monoclinic As<sub>2</sub>Se<sub>3</sub> (P2<sub>1</sub>/c), substitutional vanadium impurity at the As site, Wyckoff 4e, CN = 3 (Se), ⟨d⟩ = 2.42 Å, μ = μ(pure element) for each species / rev-vdW-DF2 with HSE06 band edges (remark: not checked against measurements) / formation energy ΔE<sub>f</sub> with the Fermi level at the center of the bandgap -0.19 eV / energetically most favorable charge state, Fermi level halfway between VBM and CBM 0.00 e
galena (PbS), P interstitial, chemical potentials referenced to the elemental phases / rev-vdW-DF2 with HSE06 band edges (remark: a lower state may be missing; not checked against measurements) / formation energy ΔE<sub>f</sub> with the Fermi level at the center of the bandgap 2.45 eV / energetically most favorable charge state, Fermi level halfway between VBM and CBM -1 e
MgAl<sub>2</sub>O<sub>4</sub> spinel, K interstitial, chemical potentials referenced to the elemental phases / hybrid DFT (HSE06) (remark: a lower state may be missing; not checked against measurements) / formation energy ΔE<sub>f</sub> with the Fermi level at the center of the bandgap 5.87 eV / energetically most favorable charge state, Fermi level halfway between VBM and CBM 1 e / defect formation energy at the valence band maximum (q = +1) 2.28 eV
InAl3As4 (P-43m), interstitial Co, an ordered alloy, with the pure elements as reservoirs / hybrid DFT (HSE06) (remark: a lower state may be missing; a hybrid suits this metal reservoir poorly; not checked against measurements) / formation energy ΔE<sub>f</sub> with the Fermi level at the center of the bandgap 0.98 eV / energetically most favorable charge state, Fermi level halfway between VBM and CBM 1 e / defect formation energy at the valence band maximum (q = +2) -0.23 eV / defect formation energy at the valence band maximum (q = +1) -0.09 eV / defect formation energy at the valence band maximum (q = 0) 1.93 eV
Ga7AlAs8 (F-43m), interstitial H, an ordered alloy, with the pure elements as reservoirs / rev-vdW-DF2 with HSE06 band edges (remark: a lower state may be missing; not checked against measurements) / formation energy ΔE<sub>f</sub> with the Fermi level at the center of the bandgap 1.35 eV / energetically most favorable charge state, Fermi level halfway between VBM and CBM -1 e
cubic SrTiO3 (Pm-3m), Re on Ti's site, with the pure elements as reservoirs / r²SCAN with HSE06 band edges (remark: not checked against measurements) / formation energy ΔE<sub>f</sub> with the Fermi level at the center of the bandgap 3.33 eV / energetically most favorable charge state, Fermi level halfway between VBM and CBM 3 e
MgZnSe<sub>2</sub> (P-4m2), substitutional Sb impurity at the Se site, atomically ordered alloy, each species in equilibrium with its pure elemental phase / rev-vdW-DF2 with HSE06 band edges (remark: not checked against measurements) / formation energy ΔE<sub>f</sub> with the Fermi level at the center of the bandgap 3.04 eV / energetically most favorable charge state, Fermi level halfway between VBM and CBM 0.00 e
GaAl<sub>7</sub>N<sub>8</sub> (Cm), substitutional Re impurity at the Al site, ordered alloy, Wyckoff 4b, NN: 4 N, d<sub>avg</sub> = 1.89 Å, Δμ<sub>i</sub> = 0 vs. pure elements / rev-vdW-DF2 with HSE06 band edges (remark: not checked against measurements) / formation energy ΔE<sub>f</sub> with the Fermi level at the center of the bandgap 6.67 eV / energetically most favorable charge state, Fermi level halfway between VBM and CBM 1 e
Ga<sub>3</sub>AlP<sub>4</sub> (P-43m), substitutional Nb impurity at the Al site, atomically ordered alloy, each species in equilibrium with its pure elemental phase / hybrid DFT (HSE06) (remark: a hybrid suits this metal reservoir poorly; not checked against measurements) / formation energy ΔE<sub>f</sub> with the Fermi level at the center of the bandgap 2.01 eV / energetically most favorable charge state, Fermi level halfway between VBM and CBM 0.00 e / defect formation energy at the valence band maximum (q = +2) 1.23 eV / defect formation energy at the valence band maximum (q = +1) 1.34 eV / defect formation energy at the valence band maximum (q = 0) 2.01 eV / defect formation energy at the valence band maximum (q = -1) 4.25 eV
Mg<sub>3</sub>CdTe<sub>4</sub> (P-43m), O interstitial, atomically ordered alloy, each species in equilibrium with its pure elemental phase / rev-vdW-DF2 with HSE06 band edges (remark: a lower state may be missing; not checked against measurements) / formation energy ΔE<sub>f</sub> with the Fermi level at the center of the bandgap -1.36 eV / energetically most favorable charge state, Fermi level halfway between VBM and CBM -2 e
InAl<sub>3</sub>P<sub>4</sub> (P-43m), substitutional B impurity at the Al site, atomically ordered alloy, each species in equilibrium with its pure elemental phase / r²SCAN with HSE06 band edges (remark: not checked against measurements) / formation energy ΔE<sub>f</sub> with the Fermi level at the center of the bandgap 2.17 eV / energetically most favorable charge state, Fermi level halfway between VBM and CBM 0.00 e
Al<sub>7</sub>BN<sub>8</sub> (Cm), substitutional Mn impurity at the B site, ordered phase of the alloy, optimal growth conditions for incorporation, chemical potentials of -0.43 eV (Mn) and -1.72 eV (B) relative to their elemental references / r²SCAN with HSE06 band edges (remark: the host itself is unstable; the chemical potentials are unsure; not checked against measurements) / formation energy ΔE<sub>f</sub> with the Fermi level at the center of the bandgap -1.42 eV
stibnite Sb<sub>2</sub>S<sub>3</sub> (Pnma), substitutional Ge impurity at the S site, Wyckoff position 4c, 3-fold coordinated by Sb, mean distance 2.75 Å, elemental reservoirs / hybrid DFT (HSE06) (remark: not checked against measurements) / formation energy ΔE<sub>f</sub> with the Fermi level at the center of the bandgap 1.48 eV / energetically most favorable charge state, Fermi level halfway between VBM and CBM 2 e / defect formation energy at the valence band maximum (q = +4) -1.77 eV / defect formation energy at the valence band maximum (q = +2) -0.36 eV / defect formation energy at the valence band maximum (q = 0) 1.61 eV / defect formation energy at the valence band maximum (q = -2) 4.15 eV
zinc-blende CdTe (F-43m), Na on Cd's site, with the pure elements as reservoirs / r²SCAN+rVV10 with HSE06 band edges (remark: not checked against measurements) / formation energy ΔE<sub>f</sub> with the Fermi level at the center of the bandgap -0.07 eV / energetically most favorable charge state, Fermi level halfway between VBM and CBM -1 e
BiSbTe<sub>3</sub> (P2/m), substitutional Zn impurity at the Bi site, atomically ordered alloy, each species in equilibrium with its pure elemental phase / hybrid DFT (HSE06) (remark: an unsure finite-size correction; not checked against measurements) / formation energy ΔE<sub>f</sub> with the Fermi level at the center of the bandgap -0.25 eV / energetically most favorable charge state, Fermi level halfway between VBM and CBM -1 e / defect formation energy at the valence band maximum (q = -1) 0.07 eV
Ge<sub>4</sub>SeS<sub>3</sub> (P-1), Ru interstitial, atomically ordered alloy, each species in equilibrium with its pure elemental phase / r²SCAN+rVV10 with HSE06 band edges (remark: a lower state may be missing; not checked against measurements) / formation energy ΔE<sub>f</sub> with the Fermi level at the center of the bandgap 1.27 eV / energetically most favorable charge state, Fermi level halfway between VBM and CBM 0.00 e